DFT results

DFT (LDA) run on TaNbAsP (space group Pmm2), under biaxial strain of -1% in the (001) plane finished: calculated E_gap = 0.00 eV
TM run on TaNb2HfN4 (space group Pmm2) finished: calculated E_gap = 0.00 eV
DFT-HSE06 run on Ti3Ru2PtFe3Al3 (space group Imm2) finished: calculated E_gap = 0.00 eV
GW (G0W0@r2SCAN) run on HP-Bi2O3 (space group P31c), under biaxial strain of -1.6% in the (0001) plane finished: calculated E_gap = 2.43 eV; vs measured: Bi2O3 (phase not stated): band gap 2.8 eV (n-type electrode)